Calculated properties

| compound | space group | theory | frequency of the lowest Γ-point optical mode (negative values denote imaginary frequencies) [cm⁻¹] |
|---|---|---|---|
| hexagonal LiBaBi | P6$_{3}$/mmc, no. 194 | PBEsol | 52.75 |